r²SCAN run on ScWSi [Pnma, No. 62] finished: root-mean-square Fermi velocity = 3.92 10⁵ m/s, plasma frequency along a = 2.47 eV, plasma frequency along b = 3.64 eV, plasma frequency along c = 3.15 eV
r²SCAN run on Ni3IrGe4 [Pm, No. 6] finished: root-mean-square Fermi velocity = 5.07 10⁵ m/s, plasma frequency along a = 3.86 eV, plasma frequency along b = 4.13 eV, plasma frequency along c = 2.73 eV